With PBEsol, we obtain for Pt2Co5Cu (Cmmm) a net magnetic moment μ of 1.13 Bohr magnetons per atom.